Compound & Space group & Functional & Result \\
\hline
CdAlSbSe & Pmn21 & r2SCAN+rVV10 & formation energy from the elements -0.51 eV atom⁻¹ \\
(100) TaWOs4Al2 surface & P4/mmm & DFT-r2SCAN & surface energy γ 2.62 J/m² \\
Al2NbO5 & P21/c & DFT-r2SCAN & calculated density 4.95 g cm⁻³; energy above the convex hull of competing phases 87 meV/atom; atomization energy per atom 6.51 eV atom⁻¹ \\
(110) Zr3SiO8 surface & I-42m & DFT-r2SCAN & surface energy γ 1.48 J/m² \\
CaCu4O6 & P-1 & r2SCAN+U+rVV10 & formation energy from the elements -1.08 eV atom⁻¹ \\
CrHfO5 & P-1 & r2SCAN+rVV10 & cell volume per atom 13.1 Å3/atom \\
Ti3Mo2C3N2 & P63/mmc & DFT-r2SCAN & bulk modulus 317 GPa \\
Cr2Ga3Si & Fmmm & DFT-r2SCAN & calculated density 5.87 g cm⁻³; energy above the convex hull of competing phases 169 meV/atom; atomization energy per atom 3.34 eV atom⁻¹; total DOS at the Fermi energy 0.39 per eV per atom \\